DFT results

Task: estimate the AMSET in r²SCAN result for 2H delafossite CuAlO2 (temperature: 300, carriers: electrons, doping: 19).
Answer: AMSET electron drift mobility at T = 300 K 109 cm²/Vs, S (AMSET, n_e = 10¹⁹ cm⁻³, T = 300 K) -256 uV/K and n-type PF_max at 300 K calculated with AMSET 5.6 μW/(cm K²)